DFT results

DFT-PBEsol predicts that the (10-10) surface of ScAgTe2 [P-3m1] (10.8 Å film) has a theoretical smallest direct gap of 0.280 eV.
DFT-PBEsol gives the (100) surface plane of RuRh4Pt4 [No. 139] (4.1 Å thick) a surface energy of 2.67 J/m².
DFT (LDA) predicts that a (001)-oriented film of NiAu2 (ca. 13 Å thick, outermost gold exchanged for copper) has a density of states within about 0.2 eV of the Fermi level of 0.927 states/eV per atom, a spin polarisation near the Fermi level of -33.74 % and a largest spin moment on one atom of 0.252 μB.
HISS predicts that the (001) surface plane of NiSe2 [No. 141] (9.7 Å thick) has a density of states within about 0.2 eV of the Fermi level of 0.418 states/eV per atom.
DFT-PBEsol gives the (001) surface plane of Pd3PtGe2 [No. 15] (7.6 Å thick) a surface energy of 1.41 J/m².
DFT-HSE06 predicts that the (010) surface plane of Ca2AlBiO6 [No. 14] (11.1 Å thick) has a theoretical band gap of 2.03 eV.
HISS predicts that the (001) surface plane of Mn6Co5Pt [No. 71] (12.1 Å thick) has a theoretical band gap of 0.00 eV.
DFT (LDA) gives Ni3Sn [P63/mmc] a density of states within about 0.4 eV of the Fermi level of 0.819 states/eV per atom.
MS-PBEl predicts that the H_i^{0} defect in MgIrZn2O6 [No. 146] (relative to the pure elements, supercell of 40 atoms) (remark: doubtful: it includes the strain energy of another functional's geometry) has a formation energy of -0.88 eV.
DFT-r2SCAN gives Fe5Ge3 [No. 229] (remark: doubtful) a formation energy of 0.16 eV per atom.
rVV10 gives the Si_Sn^{0} defect in SnSi3 [No. 59] (supercell of 32 atoms, under tin-rich conditions) (remark: doubtful: it includes the strain energy of another functional's geometry) a formation energy of -0.57 eV.
PBEsol+DMFT gives the (10-10) surface plane of MgVN2 [No. 166] (4.2 Å thick) a theoretical band gap of 0.00 eV.
DFT (LDA) gives the Pt_Ni defect (site 2 of 3) in WNi7 [No. 187] (substitution level 1/21) a density of states within about 0.4 eV of the Fermi level of 1.287 states/eV per atom.
SOGGA11-X gives the In_Cd defect in Mg2Cd2ZnTe5 [No. 119] (x_In = 25%) a theoretical gap between filled and empty levels of 0.000 eV.
r2SCAN+rVV10 predicts that Ti2PSe2 [R-3m] (remark: doubtful: it includes the strain energy of another functional's geometry) has a formation energy of -1.30 eV per atom.
PET-OMAD-S (machine-learned potential) gives Cd2SSe [R3m] a volume of 26.4 Å³ per atom.
DFT-PBEsol predicts that the Cu_Sn defect in Ti3Sn [No. 221] (substitution level 1/8) has a density of states within about 0.4 eV of the Fermi level of 1.403 states/eV per atom.
DFT-HSE06 predicts that the v_O^{0} defect (next to 3 Al and 1 Ti) in Al4TiGeO10 [No. 38] (supercell size: 48 atoms) has a theoretical widest gap near the Fermi level of 3.178 eV and a theoretical gap between filled and empty levels of 1.828 eV.
DFT-PBEsol predicts that the v_Ge^{0} defect (6-fold site) in CdZnGeO4 [No. 8] (supercell size: 28 atoms) has a net spin moment of the cell of 4 μB and a largest spin moment on one atom of 0.649 μB.
DFT-PBEsol gives the (10-10) surface of Y4Ag2ZnAl [R-3m] (7.3 Å film) a work function of 3.33 eV.
DFT-r2SCAN gives TaNb6MoC4 [No. 156] a density of states within about 0.4 eV of the Fermi level of 0.395 states/eV per atom.
DFT-PBEsol predicts that a neutral Ta vacancy (8-fold site) in Ta3W4 [I4/mmm] (35-atom cell) has a density of states within about 0.4 eV of the Fermi level of 0.696 states/eV per atom.
DFT-HSE06 gives the (100) surface plane of NaO2Cl [No. 15] (8.7 Å thick) an electron affinity of 1.50 eV.
DFT (LDA) predicts that the Zr_Y defect in MgYRh [No. 157] (substitution level 1/9) has a density of states within about 0.4 eV of the Fermi level of 0.585 states/eV per atom.